| crystal | system | theory | Hirshfeld spin population on the ethyl ligand | Hirshfeld spin population on the Cl atom |
|---|---|---|---|---|
| gaseous Mo(O)EtCl⁺ | doublet, cation of: chloro(ethyl)oxomolybdenum | ωB97X-D3(BJ) | 0.07 | 0.04 |